{"formula": "tetragonal YCaSi4", "sg": "I-4m2", "xc": "r²SCAN", "plasma frequency [eV]": 4.58, "rms Fermi velocity ⟨v_F²⟩^(1/2) [×10⁵ m/s]": 7.01, "λ × ρ0 [×10⁻¹⁶ Ω m²]": 18.3, "min. plasma freq. [eV]": 2.98, "largest principal plasma frequency [eV]": 5.20, "figure of merit ρλ along the optimal transport axis [×10⁻¹⁶ Ω m²]": 15.5}
{"formula": "rhombohedral TiVP3O12", "sg": "R3c", "xc": "r²SCAN", "ΔE_hull [meV per atom]": 34, "cohesive energy [eV per atom]": 5.70, "density [g cm⁻³]": 2.86}
{"formula": "orthorhombic Sc2S3", "sg": "Fddd", "xc": "r2SCAN shifted to the HSE06 gap", "long-wavelength limit of the optical refractive index n∞": 2.61, "optical dielectric constant": 6.83, "refractive index at 589 nm": 2.87, "double refraction at long wavelengths": 0.014, "birefringence (λ = 589 nm)": 0.006, "direct absorption onset at α = 1 μm⁻¹ [eV]": 2.80}
{"formula": "tetragonal SnZn2SiAs4", "sg": "I-42m", "xc": "r²SCAN", "E(VB) − E(VB−1) [eV]": 0.00}